First-principles data

Calculations on the (11-20) RhPt3 surface in R-3m (d_slab = 4.1 Å) with GGA-PBEsol yield a density of electronic states g(E) within roughly 0.2 eV on either side of the Fermi level of 2.613 states/eV per atom.
Calculations on ordered Sb2Se0.5Te2.5 in Imm2 with r²SCAN yield a density of electronic states g(E) within roughly 0.2 eV on either side of the Fermi level of 0.611 states/eV per atom.